Formula & Symmetry & System & Theory & ΔH$_{f}$ [eV atom⁻¹] \\
\hline
La2InSe4Br & Pbam & - & r2SCAN & -1.8 \\
TiFe$_{5}$Si$_{4}$ & C2/m & - & r2SCAN & -0.4 \\
Ba$_{13}$Pd$_{2}$Bi$_{2}$ & Immm & - & PBE & -0.4 \\
Mg4ReN5 & P-1 & - & PBEsol & -0.7 \\
PbCdO$_{2}$ & P3$_{1}$21 & - & r²SCAN+rVV10 & -1.1 \\
Ag$_{2}$Mg$_{2}$TeO$_{6}$ & C2/m & - & r2SCAN & -1.6 \\
Cs2MnVBr6 & Fm-3m & - & PBE & -1.2 \\
ZrH & Fm$\bar{3}$m & spin-unpolarized & r2SCAN & -0.4 \\
NaTiTaO$_{5}$ & P2$_{1}$/m & - & r2SCAN & -3.0 \\
SrHf(BO$_{3}$)$_{2}$ & R$\bar{3}$ & - & r²SCAN+U & -3.3 \\
ScRhB & P-62m & - & PBE & -0.8 \\
Ti$_{2}$ClF$_{5}$ & C2/m & - & r²SCAN+rVV10 & -3.3 \\
Co$_{2}$F$_{6}$·3H$_{2}$O & Cm & - & r²SCAN+rVV10 & -1.6 \\
KSi$_{3}$AsSe$_{5}$ & Cm & - & r2SCAN & -0.5 \\
K$_{2}$MnIrO$_{6}$ & Fm$\bar{3}$m & - & r2SCAN & -1.4 \\
BiNiSe & P2$_{1}$3 & - & r2SCAN & -0.2 \\
ScNiH3 & Cmcm & - & r2SCAN & -0.5 \\
KSnS$_{2}$ & R$\bar{3}$m & - & r2SCAN & -0.8 \\
AgSiBS$_{4}$ & I$\bar{4}$ & - & r2SCAN & -0.5 \\
SrBiO$_{2}$Br & Cmcm & - & HSEsol & -2.0 \\
Na5Fe4O9 & P-3m1 & - & r²SCAN+U & -1.7 \\
BaZnAsH & P3m1 & - & PBE & -0.7 \\
CaZnMn$_{2}$O$_{4}$ & Cmmm & - & PBE+U & -2.2 \\
Co$_{2}$TaWO$_{8}$ & P2 & - & r²SCAN+U & -2.1 \\
SrMnCoP$_{2}$ & P4/nmm & - & r2SCAN & -0.9 \\
NaCa$_{2}$N$_{6}$ & Immm & - & r2SCAN & -0.4 \\
Sm$_{3}$Bi$_{2}$ & I4/mmm & - & r2SCAN & -1.0 \\
InPaF8 & P-4 & - & r²SCAN+rVV10 & -3.6 \\
MnO(SO4) & Pnma & - & r²SCAN+U & -1.5 \\
YPt$_{4}$In$_{4}$ & P6$_{3}$/mmc & - & r2SCAN & -0.8 \\
LiFe$_{2}$F$_{6}$ & P2$_{1}$ & - & r²SCAN+U & -2.7 \\
Rb$_{2}$Ti$_{2}$O$_{5}$ & R32 & - & r2SCAN & -2.9 \\